Si3N4 (amorphous, surface NH2: 4.3 nm⁻², surface NH: 4.3 nm⁻²), etch step (*N)2(*NH)Si(NH2) + HF(g) + NH3(g) → (*N)(*NH)SiF(NH2) + *NH + NH3(g) (HF breaking the Si-N back bond (to *N), with NH3 as the proton's relay), surface Si with pre-reaction bonds to N of 1.71, 1.71, 1.81 and 1.85 Å, of which the 1.81 Å one breaks, lateral cell area 1.16 nm²
functional: rev-vdW-DF2//r2SCAN+rVV10
remark: not checked against measurements; a proton is already shared or passed in the adsorbed state; one patch of a glass that a learned potential made; one site of one small amorphous model; the surface is metastable, as it has a lower form
ΔE_ads of the co-adsorbed reactant pair (negative if favorable): -1.61 eV

N on O's site near the interface of amorphous HfO2 on amorphous In3GaZn2O8, 0.5 Å into the amorphous In3GaZn2O8 from interface 1, at a site bonded to 1 Ga + 1 Hf + 1 Zn
functional: DFT-HSE06
remark: one site in one model; a metastable level; the glass itself may hold the carrier; includes a wider rearrangement of the stack; not converged with the cell's size; this method missed its lab check
(+2/+1) charge transition level above the a-HfO2 VBM: 1.94 eV
(+2/+1) charge transition level below the CBM of amorphous HfO2: 3.62 eV